## ZnV4S8 (F-43m, No. 216)
r2SCAN results
site-projected magnetic moment of V: 1.38 Bohr magnetons